Simulation summary

The (112̄0) surface plane of CaMgAu₄In₂ (space group #166) (9.5 Å thick) was studied in r2SCAN, where its density of states within about 0.2 eV of the Fermi energy equals 0.338 states/eV per atom.

Gallium on a lattice site in bcc Cr (1/32 substitution) was studied in PET-OMAD-S (machine-learned potential), where its ΔE_sub equals 0.03 eV.

Within r²SCAN+D3(BJ)-ATM, a neutral gold vacancy in Cs₄AuBr₃ (space group #65) (32-atom supercell, elemental reference states) is found to have an E_form of 0.71 eV.

Within r²SCAN+rVV10, a molybdenum dopant on a zinc site in Ti₂ZnN MAX phase (1/8 substitution) is found to have a ΔE_sub of 0.99 eV.

Fe₂PtNi (space group #139) was studied in PET-OMat-S (machine-learned potential) (remark: without LO-TO splitting), where its ω_max(Γ) equals 245 cm⁻¹.

Within BLYP+D3(BJ), Ga₈Se₃S₅ (space group #8) is found to have a mh* (harmonic average over directions) of 0.370 m_e.

A lead dopant on a tin site in BaIn₂Ir₄Sn₄ (space group #121) (1/12 substitution) was studied in HSE06, where its theoretical max. energy gap near EF equals 0.343 eV and its theoretical energy separation between the highest filled and lowest empty states equals 0.343 eV.

Al₂MoO₆ (space group #136) was studied in PBEsol, where its cell volume per atom equals 9.6 Å³/atom.